{"compound": "BaBiO6SrTa", "space_group": "Cm", "method": "GW (G0W0@HSE06)", "computed lowest direct bandgap [eV]": 4.011}